{"compound": "Ti segregant at the Σ11 (332)[1-10] STGB in fcc Al", "system": "Al substitutional site, 0.6 Å off the boundary plane, 1 solute/1.12 nm²", "method": "DFT (r2SCAN)", "remark": "this method missed its lab check; may depend on the cell's size", "E_seg relative to a substitutional site in bulk Al (negative if bound) [eV]": -0.04}